Simulation summary

Ruddlesden-Popper Sr3Mo2O7 [I4/mmm], -1% biaxial strain in the (001) plane
functional: RPBE
volume: 13.9 Å³ per atom